Simulation summary

rhombohedral TlBiGe₃Te₅ (R3m, rhombohedral) by r2SCAN+rVV10 -> volume 30 Å³/atom
monoclinic MnV₄O₅ (manganese vanadium oxide) (C2/m, monoclinic) by r2SCAN+U -> formation energy -2.1 eV/atom
trigonal HfZr₂Ir₃Sb₃ (hafnium zirconium iridium antimonide) (P3m1, trigonal), start: r²SCAN by G0W0 from r2SCAN -> least direct gap by G0W0 from r2SCAN 1.93 eV, excess of the least direct gap over the band gap by G0W0 from r2SCAN 0.00 eV
rhombohedral Ba₂AsBr (R3̄m, rhombohedral) by DFT-PBE -> density 4.52 g/cm³, energy above competing phases -56 meV/atom, cohesive energy 3.67 eV/atom
orthorhombic CsRbLiI₃ (cesium rubidium lithium iodide) (Cmcm, orthorhombic) by DFT-r2SCAN -> density 3.86 g/cm³, energy above competing phases 6 meV/atom, cohesive energy 2.76 eV/atom
tetragonal La-Cu-In compound La₂Cu₂In (P4/mbm, tetragonal) by DFT-r2SCAN -> formation energy -0.4 eV/atom
CoBe4B (F-43m) by DFT-PBE -> volume 7 Å³/atom
cubic BaSrTiTcO₆ (F4̄3m, cubic) by r2SCANh -> net magnetic moment 0.0 μB/atom